Simulation summary

Calculations on NiCoF6 [P21/c] with r2SCAN+U yield a density of 4.29 g/cm³ and an energy above competing phases of 17 meV/atom.

Calculations on Cs2HgO2 [I4/mmm] with r2SCAN+rVV10 yield a density of 6.04 g/cm³, an energy above competing phases of -221 meV/atom and a cohesive energy of 2.80 eV/atom.